Calculated properties

amorphous In-Ga-Zn oxide (In:Ga:Zn = 3:1:2), In atom (bonded to 5 O; 3.72 Å from the defect) at an O vacancy holding one H (charge +1; as H on metal; the missing O was bonded to 3 In and 1 Zn; nearest metals Zn at 1.7 Å, In at 2.2 Å, In at 2.5 Å, In at 2.6 Å and In at 3.4 Å); HSE06 on r²SCAN geometries (remark: such values missed their lab check, which had only other elements; a learned potential made the glass; includes a lasting rearrangement of the glass); nuclear quadrupole interaction constant C_Q(¹¹⁵In) -175 MHz
amorphous oxide of In and Ga in the atomic ratio 1:2, Ga atom (bonded to 4 O; 3.27 Å from the defect) at interstitial H (charge -1; as H on metal; nearest metals Ga at 1.5 Å, Ga at 2.1 Å, In at 2.8 Å, Ga at 2.8 Å and In at 2.9 Å); DFT (r2SCAN) (remark: such values missed their lab check; a learned potential made the glass; usually not the lowest form at this charge); ⁷¹Ga quadrupole coupling constant (C_Q) 13.6 MHz; quadrupolar asymmetry 0.67
Zr substituting for Hf at the 180° domain wall on (100) in ferroelectric orthorhombic (Pca2_1) HfO₂, no sign change of the tetragonal X_2⁻ mode, polar layers in register, net charge 0, defect at fractional position (0.5, 0, 0.5) of the nonpolar parent, wall area 51 Å² per defect; r²SCAN+rVV10 (remark: not checked against measurements); absolute energy difference between the two domains 0.000 eV
amorphous HfO2 with 6.7 F per nm², reaction Hf* + 4 F* + 2 CO(g) → Hf vacancy + HfF4(CO)2(g) at a top Hf atom (originally bonded to 5 F and 1 O), 1.19 nm² cell; HSE06-D3(BJ)//r²SCAN+rVV10 (remark: not checked against measurements; one patch of a glass that a learned potential made; the surface is metastable, as it has a lower form); overall reaction energy per atom removed 3.43 eV
Si–Re pair (neutral atoms, isolated), lowest-energy spin-unrestricted solution found; scalar-relativistic r²SCAN; number of excess majority-spin electrons at a distance of 0.25 Å 1; number of excess majority-spin electrons at a distance of 0.3 Å 1; number of excess majority-spin electrons at a distance of 0.35 Å 1; number of excess majority-spin electrons at a distance of 0.4 Å 1; number of excess majority-spin electrons at a distance of 0.45 Å 1; number of excess majority-spin electrons at a distance of 0.5 Å 1
tungsten atom replacing aluminum at the Σ3 [11̄0](111) symmetric tilt grain boundary in RuAl of CsCl type, one solute per 0.62 nm² of GB, occupying the Al site that is most compressed; DFT (r2SCAN) (remark: not checked against measurements); energy change on moving the solute from a substitutional site in bulk RuAl to the segregation site 0.69 eV
polar orthorhombic (Pca21) Hf₀.₇₅Zr₀.₂₅O₂, σ = 0, Hf₂₄Zr₈O₆₄ SQS (one configuration), monodomain, direction 1 = longest axis, direction 3 = +P defined from the fluorite structure; DFT (LDA) (remark: not checked against measurements); C44 94 GPa; C55 100 GPa; C66 142 GPa
zincblende GaSb [F4̄3m, cubic], Tiᵢ defect; DD-RSH-CAM (remark: a lower state may be missing; a charge may not be stable; a further charge may be stable; this method missed its lab check); most positive thermodynamically stable charge state 2 e
gaseous IrH(chd)⁺, doublet, cation of: (1,3-cyclohexadiene)hydridoiridium; ωB97X-D3(BJ); zero-point energy E_ZP 3.650 eV
Mo(110), with half a layer of O in threefold hollows (2×1), Si atom (in C3H9Si; bonded to 3 C, and to O of the surface) of reacted SiMe3Cl (split into C3H9Si (on O) and Cl (on Mo)), coverage 0.89 per nm²; PBEsol ΔSCF on r²SCAN+rVV10 geometries (remark: its lab check passed, but had no case like this; other products may be lower); silicon 2p3/2 electron binding energy below the Fermi level after calibration against a single experimental peak 100.80 eV
scandium phosphide (Sc₃P) [Pnma, orthorhombic], geometry optimized at the r²SCAN level, axis convention c < a < b; LAK + Boltzmann transport with a constant mean free path (remark: the same calculation in r2SCAN missed its lab check; the mean Hall coefficient's sign depends on the scattering that is assumed); ordinary R_H at 295 K (H ∥ a, low-field limit, negative if electron-like) -1.36 ×10⁻¹⁰ m³/C; normal Hall coefficient at 295 K (low field along b, negative for n-type conduction) -17.9 ×10⁻¹⁰ m³/C; ordinary Hall coefficient R_0 in the low-field limit (T = 295 K, H ∥ c, negative for electrons) 22.4 ×10⁻¹⁰ m³/C; 295 K ordinary Hall coeff. (low field, avg. over directions, − for electrons, + for holes) 1.06 ×10⁻¹⁰ m³/C
first intermediate in the aqueous oxidation of the Si-Sn bond of Si(OH)3-SnH3 (a cluster model of SiGeSn) by peracetic acid, 3 further explicit waters, etchant at 1 mol/L, multistep oxidation; at this point: adduct; ωB97M-V/SMD//B3LYP-D4; bond order (Wiberg) of the Si–Sn linkage to the departing fragment 0.70; IAO charge on the central Si atom 1.60 e; IAO atomic charge on the departing Sn atom 0.18 e
zinc-blende GeSi [F-43m], interstitial N, ordered model, charge -1, no free-carrier scattering, 1e20 defects/cm³; HSE06 (partly with r²SCAN force constants) + T-matrix and Boltzmann transport (remark: the same calculation in r2SCAN missed its lab check on dopants that give free carriers; from a small supercell, whose images affect the defect strongly; the real, disordered material conducts heat much less well); κ_L (300 K, massless defect, IFC perturbation only) 51.8 W/m·K
amorphous 1:1:4 indium-gallium-zinc oxide, O atom (neighbours Ga at 1.85 Å (which has 4 O), Zn at 1.90 Å (4 O), Zn at 1.97 Å (4 O)), quenched structure 2, no defects, broadening of 1 eV, energy axis shifted so the ZnO peak matches experiment; LAK with a full core hole on r²SCAN geometries (remark: not checked against measurements; a learned potential made the glass); maximum cross-section σ_max of the 1st of 2 O K-edge absorption peaks 1.45 Mb; cross section at the 2nd of 2 maxima in the O K-edge NEXAFS 0.49 Mb
bare non-crystalline InGaZnO₄, surface O atom (bonded to 3 Zn, and to Ga of the adsorbate; 1.7 Å below the adsorbate-free surface's top heavy atom) beside reacted GaEt3 (split into C4H10Ga (on O) and C2H5 (on Ga)), θ = 0.86 nm⁻²; r²SCAN on r²SCAN+rVV10 geometries (remark: one small patch, and a learned potential made the glass; other products may be lower); ground-state QTAIM charge of O -1.26 e; net Bader charge of the core-ionized oxygen atom, core-hole charge included -0.80 e
BPSG oxide with atomic ratios B/Si = 3/14 and P/Si = 2/14 (simulation cell Si₂₈B₆P₄O₇₅), one triplet O2 molecule, at one cell's bottleneck, in a ring of 7 Si, 1 B, 3 P and 11 O atoms, centred 2.42 Å from the nearest atom of the undisturbed glass, closest contact O to O 2.57 Å; PBE0-D3(BJ) on r²SCAN+rVV10 geometries (remark: not checked against measurements; the glass is a bond-switching model; the search can miss sites where the gas takes an electron or reacts); energy barrier for permeation from the gas phase to the highest saddle point on the most favourable path through the glass 0.46 eV; migration barrier from the lowest-energy site to the highest saddle point on the most favorable path through the glass 0.66 eV